First-principles data

HSE06 run on wolframite-type indium orthoniobate, Al-on-In substitution, 12.5% Al doping finished: calculated widest gap near the Fermi level = 4.858 eV, calculated gap between filled and empty levels = 4.858 eV
PBEsol+DMFT run on L12 PtNi3 (Pm-3m) finished: largest lasting moment of a d shell in the paramagnet = 0.303 μB, largest instantaneous moment of a d shell = 1.054 μB